Computed values

With r2SCAN, we obtain for a tin substitutional on gallium (Sn<sub>Ga</sub>) in Sc<sub>3</sub>GaN<sub>4</sub> (C2/m) (site fraction 1/4) a substitution energy of 1.3 eV. Calculations on a thin (110)-oriented layer of Zr<sub>3</sub>RuO (~9 Å thick, indexed on the ordered crystal's axes, outermost Zr replaced by Ti) with LDA yield a DOS within ~0.2 eV of E<sub>F</sub> of 0.806 states/eV per atom. With SG4, we obtain for the (10-10) surface of LaPt2PdSi2 (P-3m1) (10.9 Å film) a work function of 4.4 eV. Calculations on a (001) slab of ScPdGa (Pnma) (slab thickness = 7.5 Å) with PBEsol yield a surface energy of 1.9 J/m2. With r2SCAN+SOC, we obtain for RbAlSbH (R3m) a directionally averaged hole effective mass (harmonic mean) of 0.264 m₀. Calculations on a thin (100)-oriented layer of Ir<sub>2</sub>CoNi (thickness of about 7 Å, with substitution of the outermost Co by Pt) with HSE06 yield a net spin moment of 0.7 μB per atom. Calculations on Al2MnWO8 (Cmmm) with r2SCAN+rVV10 yield a net spin moment of 0.2 μB per atom. Calculations on a neutral missing indium atom (v<sub>In</sub>) (site 2 of 2) in YIn<sub>3</sub>Te<sub>4</sub> (R-3m) (32-atom supercell) with PBEsol yield a DOS within ~0.4 eV of E<sub>F</sub> of 0.286 states/eV per atom. With LDA, we obtain for Na<sub>2</sub>PtSe<sub>2</sub> (Cmc2<sub>1</sub>) an average volume per atom of 21 Å³/atom. Calculations on Zr<sub>2</sub>Pd<sub>2</sub>AlSb (I-42d) with SevenNet-l3i5 (machine-learned potential) yield an elastic tensor component C<sub>44</sub> of 34.82 GPa, a Voigt-Reuss-Hill Poisson ratio ν<sub>VRH</sub> of 0.369, an isotropic aggregate V<sub>P</sub> of 4.940 km s⁻¹, a polycrystalline shear wave velocity of 2.251 km s⁻¹ and a θ<sub>D</sub> from the mean sound velocity of 273.7 K. With HSE06, we obtain for a (110) slab of Pd<sub>2</sub>Ag<sub>2</sub>Al (I4/mmm) (slab thickness = 8.2 Å) (remark: doubtful: it includes the strain energy of another functional's geometry) a surface energy of 1.2 J/m2. With HSE06, we obtain for LuScC<sub>3</sub>N<sub>6</sub> (R3) a calculated energy gap of 4.6 eV.